First-principles data

Within r²SCAN, NiIr (space group C2/m) is found to have a sizes of spin moments (with spin-orbit coupling, Ni) of 0.53 μB and a sizes of spin moments (with spin-orbit coupling, Ir) of 0.13 μB.
Within r²SCAN+U+rVV10, Fr3CoCl5 (space group I4/mcm) is found to have a sizes of spin moments (with spin-orbit coupling, Co) of 2.57 μB and a net spin moment (with spin-orbit coupling) of 3.00 μB per formula unit.
Within r²SCAN, Na3YbF7 (space group Cm) is found to have a sizes of spin moments (with spin-orbit coupling, Yb) of 1.23 μB and a net spin moment (with spin-orbit coupling) of 1.91 μB per formula unit.
Hf2NiAl3 (space group P63/mmc) was studied in r²SCAN, where its sizes of spin moments (with spin-orbit coupling, Hf) equals 0.33 μB, its sizes of spin moments (with spin-orbit coupling, Ni) equals 0.18 μB and its net spin moment (with spin-orbit coupling) equals 1.33 μB per formula unit.
YbFe4Ge2 (space group P4_2/mnm) was studied in r²SCAN, where its sizes of spin moments (with spin-orbit coupling, Fe) equals 2.73 μB and its net spin moment (with spin-orbit coupling) equals 10.34 μB per formula unit.
UCo2Ge2 (space group C2/m) was studied in r²SCAN, where its sizes of spin moments (with spin-orbit coupling, U) equals 1.83 μB.
MnRhAu2 (space group I-4m2) was studied in r²SCAN, where its sizes of spin moments (with spin-orbit coupling, Mn) equals 4.16 μB.
Within r²SCAN+rVV10, 2H-NbTe2 is found to have a sizes of spin moments (with spin-orbit coupling, Nb) of 0.52 μB.
Within r²SCAN+U, AcFeO3 (space group Imma) is found to have a sizes of spin moments (with spin-orbit coupling, Fe) of 3.92 μB.
ZnNpF6·3H2O (space group C2/c) was studied in r²SCAN, where its sizes of spin moments (with spin-orbit coupling, Np) equals 2.49 μB.
CmH2Cl (space group P-3m1) was studied in r²SCAN+rVV10, where its sizes of spin moments (with spin-orbit coupling, Cm) equals 6.03 μB.
CmVO3 (space group Pnma) was studied in r²SCAN+U, where its sizes of spin moments (with spin-orbit coupling, Cm) equals 6.18 μB, its sizes of spin moments (with spin-orbit coupling, V) equals 1.50 μB and its net spin moment (with spin-orbit coupling) equals 4.83 μB per formula unit.
Within r²SCAN, SrPb2PuO6 (space group C2/m) is found to have a sizes of spin moments (with spin-orbit coupling, Pu) of 1.68 μB and a net spin moment (with spin-orbit coupling) of 1.87 μB per formula unit.
K3Ba2PuO6 (space group C2/m) was studied in r²SCAN+U, where its sizes of spin moments (with spin-orbit coupling, Pu) equals 2.64 μB and its net spin moment (with spin-orbit coupling) equals 2.84 μB per formula unit.
Within r²SCAN, η-carbide-type W3Fe3N is found to have a sizes of spin moments (with spin-orbit coupling, Fe) of 2.64 μB and a net spin moment (with spin-orbit coupling) of 7.99 μB per formula unit.
Tl4La3NpS8 (space group R-3m) was studied in r²SCAN+rVV10, where its sizes of spin moments (with spin-orbit coupling, Np) equals 3.47 μB.
MnNb2Te4 (space group C2/m) was studied in r²SCAN, where its sizes of spin moments (with spin-orbit coupling, Mn) equals 4.25 μB.
Within r²SCAN, HfTi3Fe2 (space group P4/mmm) is found to have a sizes of spin moments (with spin-orbit coupling, Fe) of 1.54 μB and a net spin moment (with spin-orbit coupling) of 0.32 μB per formula unit.
Within r²SCAN+U, Li2UNbO6 (space group P21/c) is found to have a sizes of spin moments (with spin-orbit coupling, U) of 0.84 μB.
Within r²SCAN, Pu2Hf2O5S2 (space group I4/mmm) is found to have a sizes of spin moments (with spin-orbit coupling, Pu) of 4.40 μB and a net spin moment (with spin-orbit coupling) of 9.75 μB per formula unit.
Within r²SCAN, Ca2MgReN4 (space group Pmn2_1) is found to have a sizes of spin moments (with spin-orbit coupling, Re) of 0.26 μB.
ScFeRh2Sb2 (space group Pmn2_1) was studied in r²SCAN, where its sizes of spin moments (with spin-orbit coupling, Fe) equals 3.24 μB and its net spin moment (with spin-orbit coupling) equals 3.05 μB per formula unit.
Within r²SCAN, CsAc2PtO5 (space group P4/mbm) is found to have a sizes of spin moments (with spin-orbit coupling, Pt) of 0.26 μB.
RePOCl8 (space group Pnma) was studied in r²SCAN+rVV10, where its sizes of spin moments (with spin-orbit coupling, Re) equals 1.00 μB and its net spin moment (with spin-orbit coupling) equals 1.93 μB per formula unit.
Within r²SCAN, La2NiPaS5 (space group Cmc2_1) is found to have a sizes of spin moments (with spin-orbit coupling, Pa) of 0.50 μB.
Within r²SCAN+rVV10, UBr4Cl (space group P-1) is found to have a sizes of spin moments (with spin-orbit coupling, U) of 1.03 μB.
Within r²SCAN, CaZr2IrO8 (space group Cmmm) is found to have a sizes of spin moments (with spin-orbit coupling, Ir) of 0.95 μB.
TaV2Fe3 (space group P4/mmm) was studied in r²SCAN, where its sizes of spin moments (with spin-orbit coupling, Ta) equals 0.23 μB, its sizes of spin moments (with spin-orbit coupling, V) equals 1.28 μB and its net spin moment (with spin-orbit coupling) equals 2.81 μB per formula unit.
Cs2WBr4F2 (space group C2/m) was studied in r²SCAN+U+rVV10, where its sizes of spin moments (with spin-orbit coupling, W) equals 0.85 μB.
Within r²SCAN, MnCr2Te4 (space group Fdd2) is found to have a sizes of spin moments (with spin-orbit coupling, Mn) of 4.19 μB, a sizes of spin moments (with spin-orbit coupling, Cr) of 3.48 μB, a sizes of spin moments (with spin-orbit coupling, Te) of 0.16 μB and a net spin moment (with spin-orbit coupling) of 11.05 μB per formula unit.
Within r²SCAN, EuAmV2O8 (space group I-4m2) is found to have a sizes of spin moments (with spin-orbit coupling, Eu) of 6.10 μB, a sizes of spin moments (with spin-orbit coupling, Am) of 5.05 μB and a net spin moment (with spin-orbit coupling) of 11.80 μB per formula unit.
Within r²SCAN, NiTa8C4S8 (space group R-3m) is found to have a sizes of spin moments (with spin-orbit coupling, Ni) of 1.21 μB and a net spin moment (with spin-orbit coupling) of 1.63 μB per formula unit.